## amorphous In-Ga-Zn oxide (In:Ga:Zn = 1:3:6), O atom (bonded to 2 Ga and 2 Zn; 3.27 Å from the defect) at an O vacancy holding one H (charge +1; as H on metal; the missing O was bonded to 1 Ga and 2 Zn; nearest metals Ga at 1.8 Å, Zn at 1.9 Å, Zn at 2.3 Å, Zn at 2.6 Å and Ga at 3.3 Å)
DFT (r2SCAN) results
remark: not checked against measurements; a learned potential made the glass; without the cell's charged background, about 0.2 eV higher per unit of positive charge; with the core hole its sign may differ
initial-state O 1s binding-energy shift (relative to its element's mean in the defect-free film): 0.22 eV
initial-state O 1s binding-energy shift (relative to the same atom without the defect): 0.05 eV

## (101) face of α-cristobalite (SiO2) bearing 4.9 single silanol groups per square nanometer, reaction O-H* + HfCl4 → O-HfCl3* + HCl, 1.63 nm² surface unit cell, gas-phase pressure of 10 Pa
transition-state theory on HSE06-D3(BJ)//r2SCAN+rVV10 results
remark: r2SCAN+rVV10 missed its lab check on sticking probabilities; a higher saddle may lie on the way
Arrhenius activation energy of the reaction from the adsorbed state (250 °C): 0.21 eV
log10 of the rate constant of the reaction from the adsorbed state in s⁻¹ (250 °C): 10.9
log10 of the reverse rate constant in s⁻¹ (250 °C): 12.2
log10 of the reaction probability per collision (250 °C): 0.0

## CO2(ads) → CO(ads) + O(ads) on Si-terminated IrSi(011) (axes b < a < c)
optB88-vdW//rev-vdW-DF2 results
remark: the same calculation in rev-vdW-DF2 missed its lab check
activation barrier from the adsorbed reactant: 0.55 eV
energy of the transition state relative to the gas-phase reactant: -0.40 eV

## gas-phase reaction TaCl5 + SiH4 → TaHCl4 + SiH3Cl
ωB97M-V//PBE0-D3(BJ) results
remark: not checked against measurements
activation enthalpy at 298 K (one step, from separated reactants): 72.3 kJ/mol
Gibbs energy of activation at 298 K and 1 bar (one step, from separated reactants): 112 kJ/mol
Gibbs energy of activation at 500 K and 1 bar (one step, from separated reactants): 141 kJ/mol
Gibbs energy of activation at 700 K and 1 bar (one step, from separated reactants): 169 kJ/mol

## a free-standing (100) film of 2 cation layers cut from polar orthorhombic (Pca21) HfO2, polar axis c, with 2 H2O taken up on each face per 25 Å² cell
r2SCAN+rVV10 results
remark: this method missed its lab check; rough, as the bare film leaves this phase
energy change from the bare film (per H2O taken up, negative if favorable): -1.417 eV

## gas-phase reaction SnMe2(OMe)2 → SnMe2(OMe) + OMe
CCSD(T)//PBE0-D3(BJ) results
remark: not checked against measurements
bond dissociation enthalpy at 298 K: 346.7 kJ/mol

## Zn-doped wurtzite Al0.75Sc0.25N with 12.5% cation substitution and compensating N vacancies on 4.17% of N sites, no applied stress, one SQS realization with cell contents Al30Sc12Zn6N46
DFT (LDA) results
remark: the same calculation in r2SCAN+rVV10 missed its lab check
optical permittivity perpendicular to c: 5.54
optical permittivity along c: 5.91

## supported Au_5 cluster on bare β-phase Si3N4(0001), most stable isomer not lying flat on the surface
r2SCAN+rVV10 results
remark: the surface is metastable, as it has a lower form
shortest Au-Au distance within the cluster: 2.52 Å
shortest distance to a surface N atom: 2.06 Å
net Bader charge on the cluster: -0.69 e
net Hirshfeld spin moment on the cluster: 0.5 μB
adhesion energy against the free cluster frozen in this shape (positive if bound): 8.91 eV

## the reaction Ir(CH2CHCH2)(CO)3* + O* → Ir(CO)3* + CH2CH(CH2)O* on Ir(111)
RPBE//rev-vdW-DF2 results
remark: a bond is so stretched that an adsorbate may be little more than its pieces; a ligand is bound by another atom than usual; the saddle is only one stage's, and another may be higher; the barrier may be far too high, as the path may not begin at the reactant's lowest pose; DFT didn't follow the whole path
activation barrier from the separately adsorbed reactants: 2.79 eV

## N on O's site in a stack of amorphous HfO2 between Ru(0001) electrodes, 9.3 Å from the electrode's outer plane at interface 1, in the amorphous HfO2, at a site bonded to 3 Hf, 10.5×10¹³ per cm²
hybrid DFT (HSE06) results
remark: one site in one model; includes a wider rearrangement of the stack; includes a false magnetism of the electrode; far spins add noise; not checked against measurements
formation energy at the electrode's Fermi level (against N2 molecules and O2 molecules): 4.14 eV

## CF2/c-TaN(100), clean surface, distorted, coverage 0.65 per nm², reacted: split into C (on N and Ta) and 2 × F (on Ta), 2 C-F bonds opened
rev-vdW-DF2 results
remark: the same calculation in r2SCAN+rVV10 missed its lab check; the thin slab distorts; the surface is metastable, as it has a lower form; other products may be lower
reactive adsorption energy from the gas (negative if exothermic): -7.15 eV

## perovskite-structured SrTiO3, (001)-oriented film under -0.5% biaxial strain, space group I4cm
HSE06 on r2SCAN+rVV10 geometries results
remark: not checked against measurements
theoretical band gap: 3.51 eV